DFT results

formula  symmetry  system  theory  remark  result
the reaction CH3CH2I* → CH3CHI* + H* on Mo(110) precovered with 3.6 PF3 per nm²  -  1.12 nm² cell  rev-vdW-DF2  this method missed its lab check on clean surfaces' barriers; the path may rise further; only an estimate, as no saddle converged; further bonds break past the saddle; the top lies below the separated reactants or products  forward barrier Ea,fwd, referenced to the adsorbed reactant 0.64 eV; reverse Ea relative to isolated adsorbed products -1.07 eV
HfZrO4 (hafnium zirconate)  Pc  oxygen monovacancy next to hafnium-site silicon (V_O–Si_Hf), polar orthorhombic phase, Hf and Zr in alternate (001) planes, charge -1, spin 1/2, on the O site with 2 Hf and 1 Zr at a mean 2.11 Å, about C1 symmetry, nucleus: Hf with 6 O at 2.01 to 2.28 Å, 3.29 Å from the atom with the most spin  r2SCAN on HSE06 geometries  the isotropic part lacks core polarization  isotropic component of the ¹⁷⁷Hf hyperfine tensor 21.7 MHz; ¹⁷⁷Hf anisotropic hyperfine parameter b (A∥ = a + 2b) 2.60 MHz
Si–H bond breaking in the silicon cluster model Si(SiH3)F2–H by the HF2⁻ anion and NH4⁺ cation in aqueous solution  -  1 M pre-complexed etchant, +3 explicit H2O, associative route  ωB97M-V/C-PCM//B3LYP-D4  this method missed its lab check; no saddle was found, so a constrained structure stands in for it  first transition-state free energy referenced to the reactants at infinite separation (silicon–fluorine bond formation, 25 °C) 32.7 kJ/mol
wurtzite AlN with Ga on 12.5% of the cation sites and Y on 12.5% of the cation sites  -  stress-free, one quasi-random Al36Ga6Y6N48 cell, uniform polarization reversal through the layered hexagonal structure  HSE06 on r2SCAN+rVV10 geometries  not checked against measurements  ferroelectric switching barrier 239.9 meV per formula unit
bare β-Ga2O3(010)  -  surface O atom (bonded to 4 Ga; 1.6 Å below the adsorbate-free surface's top heavy atom) beside reacted AsH3 (split into AsH2 (on Ga) and H (on O)), coverage 0.73 per nm²  PBEsol ΔSCF on r2SCAN+rVV10 geometries  its lab check passed, but had no case like this; the surface is metastable, as it has a lower form; other products may be lower  O 1s core-level binding energy (CLBE, from the surface's pre-adsorption vacuum level, aligned to one measured peak) 536.88 eV; XPS chemical shift of O 1s from the substrate component 0.46 eV
cubic diamond (carbon)  -  nitrogen on a lattice site next to nitrogen on a lattice site (N_C–N_C), D3d configuration in charge state +1  RPBE at r2SCAN's lattice  -  average distance between the other nitrogen atom of the defect pair and 3 neighboring carbon atoms 1.479 Å; mean separation of one of the defect's two nitrogen atoms from 3 neighbouring carbon atoms 1.479 Å
β-Si3N4(0001) with 6.0 NH2/nm² and 6.0 NH/nm²  -  band of the bend of NH bonded to Ru and Si (mixed with the bend of CH bonded to two C and Ru; the higher in wavenumber of 2 such; one mode per cell) at the reacting site after the step N-H* + RuCp2 → N-Ru(C5H5)* + CpH, 1.5 nm² per periodic cell  r2SCAN+rVV10  not checked against measurements; the product may have lower forms  infrared intensity I⊥ (per cell, field perpendicular to the surface plane) 40 km/mol
hydroxylated monoclinic-phase HfO2(-111) at 2.3 terminal plus 2.3 bridging OH per nm²  -  reaction O-H* + SiH(NMe2)3 → O-SiH(NMe2)2* + HNMe2 (first ligand exchange), A_cell = 1.31 nm²  r2SCAN+rVV10  other bonds change too  d_Si–O (newly formed bond, final state) 1.84 Å
reaction Ir(MeCp)(cod)* → Ir(cod)* + (MeCp)* on Ir(211) precovered with 7.7 NH per nm²  -  1.82 nm² cell, cod: 1,5-cyclooctadiene  rev-vdW-DF2  -  Ir–C distance in the transition state, breaking bond 2.72 Å; absolute value of the transition-state imaginary frequency, frozen slab 200 cm-1; q_ads(TS), net Bader charge -0.49 e; zero-point vibrational energy correction to the forward reaction barrier -0.08 eV
gallium-doped Hf0.5Zr0.5O2 in the polar Pca2_1 phase, Ga on 12.5% of cation sites with compensating V_O on 3.12% of O sites  -  lattice-matched to the polar phase's (111) plane under 0% biaxial strain, own minimum-energy orientation, cation disorder from a single Hf14Zr14Ga4O62 SQS  r2SCAN+rVV10  not checked against measurements  calculated Eg (counting any defect levels) 4.29 eV
Si-N bond-breaking reaction in wet etching of silicon nitride (modeled as a Si(OH)F2-NHSiH3 cluster) by aqueous HF2⁻ with NH4⁺  -  1 M pre-complexed etchant, +3 explicit H2O, associative route  B3LYP-D4/C-PCM  this method missed its lab check; ωB97M-V's Si-N barriers are far below those from measured etch rates  G(top) − G(bottom) at 25 °C for the two points that set the ωB97M-V barrier 32.4 kJ/mol
nitrided SiO2 on Si0.75Ge0.25(110) strained to Si  -  O atom (bonded to 2 Si at 1.61 to 1.66 Å with an angle of 145°; 3.4 Å from the defect's centre; 0.5 Å into the amorphous SiO2 from the interface) at a Si dangling bond (backed by two Si and one Ge) (charge 0; spin moment 1 μB; 1.0 Å into the Si0.75Ge0.25 from the interface) in a stack  HSE06 ΔSCF  atoms' shifts narrowly missed their lab check; one small model of the interface; the mean of any spin-split line  O 1s chemical shift relative to the same atom in the absence of the defect 0.01 eV
conversion of [Ba(H2O)9]²⁺ to [BaBr(H2O)7]⁺ in water by uptake of one Br⁻ ion and loss of 2 H2O  -  -  ωB97M-V/C-PCM//B3LYP-D4 with no outer waters  the same calculation in ωB97M-V/SMD missed its lab check  log10 of the association constant at 25 °C 0.9
IrSi  Pnma  Zn migration by the vacancy mechanism, on Si's site, paired with a vacancy of Si, axes b < a < c  optB86b-vdW on r2SCAN geometries  not checked against measurements; activation energies built on it missed their lab check  migration energy along [010] 0.97 eV; upper bound on the 3D migration barrier 1.66 eV; highest transition-state energy among the impurity hops, referenced to the ground-state impurity–vacancy complex 0.52 eV
gas-phase oxidative addition Ru(acac)2(CO) + SiH2Cl2 → RuH(SiHCl2)(acac)2(CO)  -  acac: acetylacetonate  ωB97X-D3(BJ)  the bond is only partly broken in the product  separation in the product of the silicon and hydrogen atoms whose bond was cleaved 1.67 Å; product Mayer bond order for the broken silicon–hydrogen bond 0.49; d(Ru–Si) of the new bond in the product 2.40 Å; Mayer bond order of the new Ru-Si bond in the product 0.69; d(Ru–H) of the new bond in the product 1.62 Å; Mayer bond order of the new Ru-H bond in the product 0.51
amorphous SiO2 capped with amorphous HfO2  -  O atom (bonded to 1 Si at 1.66 Å and 2 Hf at 2.01 to 2.36 Å; 5.2 Å from the defect's centre; 1.1 Å into the amorphous HfO2 from the interface) at an O vacancy with added H (charge +3; 0.9 Å into the amorphous HfO2 from the interface) in a stack  r2SCAN ΔSCF on HSE06 geometries  atoms' shifts narrowly missed their lab check; one small model of the interface; includes a wider rearrangement of the stack; atoms move off their sites; the passivant doesn't stay bonded at the defect  core-level shift (CLS) of O 1s from its mean binding energy inside the pristine (defect-free) amorphous HfO2 2.14 eV
amorphous-phase SrTiO3  -  reaction Ti-O + NH3 → Ti-NH2 + H-O of one molecule with one Ti-O bond, at one 1.77 Å bond of the attacked TiO5 unit, selected for low transition-state energy, the leaving O bound to 1 Ti and 3 Sr at 91°, 100° and 147° from the bond  r2SCAN on r2SCAN+rVV10 geometries  barely checked against measurements; a learned potential made the glass; other bonds change too; probably about 0.2 eV too low, to judge by coupled cluster on molecules; the search is unsure in glasses with a metal; includes the molecule's move from another atom, where it may react more easily; the attacked bond doesn't fully break  ΔE‡ relative to the molecule's lowest minimum beside the bond 0.31 eV
single Ta adatom at a close-packed step of Al(100)  -  -  r2SCAN+rVV10  this method missed its lab check on metal adatoms; the adatom is metastable, as it's lower once it enters or rearranges the surface  E_ads at the step foot (vs. free atom, negative = bound) -5.695 eV
magnesium-doped HfO2 in the polar Pca2_1 phase, Mg on 6.25% of cation sites with compensating V_O on 3.12% of O sites  -  (001) film, εxx = εyy = -2%, single SQS cell (Hf30Mg2O62)  r2SCAN+rVV10  not checked against measurements  εr^S (static, mean) 20.6; low-frequency dielectric constant along the growth direction at constant strain 23.6; one third of the trace of the optical dielectric tensor 4.61; low-frequency dielectric constant along [100], the long axis, at constant strain 17.8; b-axis static k value at fixed strain 20.4; εcc(0) at fixed strain, c being the polar axis 23.6
InSb (indium monoantimonide)  F-43m  under (111)[11-2] shear, all other stress components relaxed  PBEsol  the same calculation in r2SCAN missed its lab check  ideal shear strength τ_max (first peak of true stress vs. strain) 2.28 GPa
single palladium atom adsorbed on a suspended GaS monolayer  -  -  r2SCAN+rVV10  not checked against measurements  binding energy of the free neutral atom to the sheet (positive if bound) 2.29 eV
Ru (elemental ruthenium)  Fm-3m  under [210] uniaxial tensile stress  r²SCAN  -  length of the most stretched Ru–Ru bond at 0% tensile strain 2.676 Å; length of the most stretched Ru–Ru bond at 1% tensile strain 2.697 Å; length of the most stretched Ru–Ru bond at 2.5% tensile strain 2.728 Å; length of the most stretched Ru–Ru bond at 5% tensile strain 2.782 Å
reaction AlH(acac)* → Al(acac)* + H* on Al/Cu-terminated η2-CuAl(001) (axes b < c < a)  -  acac: acetylacetonate  harmonic transition-state theory on r2SCAN+rVV10//rev-vdW-DF2  the same calculation in rev-vdW-DF2 missed its lab check on barriers  log10 of the forward rate constant in s⁻¹ at 200 °C 1.2; log10 of the forward rate constant in s⁻¹ at 300 °C 3.3; log10 of the forward rate constant in s⁻¹ at 400 °C 4.8; log10 of the backward rate constant in site⁻¹ s⁻¹ at 300 °C and unit coverages 9.5
a-In–Ga–Zn–O with cation ratio In:Ga:Zn = 2:1:3  -  In atom (with a share of the trapped electrons; neighbours O at 2.16, 2.20, 2.25 and 2.29 Å; nearest metal Ga at 2.70 Å; 5.56 Å from the defect) at an O vacancy holding one H (charge -1; as H on metal; the missing O was bonded to 2 In, 1 Ga and 1 Zn; nearest metals In at 2.0 Å, In at 2.2 Å, Zn at 2.5 Å, Ga at 3.0 Å and Zn at 3.1 Å)  LAK on r2SCAN geometries  such values missed their lab check, which had only other elements; a learned potential made the glass; metals trap two of the electrons, and in HSE06 such forms are almost never as stable as charge +1; the sign means little, as η is near 1  quadrupole coupling constant C_Q of ¹¹⁵In -243 MHz; asymmetry parameter η of the electric field gradient tensor 0.99